Simulation summary

gaseous AlMeCl2(C2H4) was studied in PBE0-D3(BJ), where its smallest Al-C interatomic distance, central atom to ligand equals 1.938 Å, its largest Al-C separation between central Al and a ligand C equals 2.594 Å, its R(Al-Cl), central atom-ligand equals 2.119 Å, its IAO partial charge of the central Al atom equals 1.03 e and its net atomic charge of the central aluminum atom by Bader partitioning equals 2.36 e.